## K2MoF5 (P4/mmm)
DFT (PBEsol) results
remark: not the ground state; doubtful
hole conductivity effective mass (directional harmonic mean): 2.502 m0

## TiNiGe (P-6m2)
MS-B86bl results
formation energy per atom: -0.66 eV per atom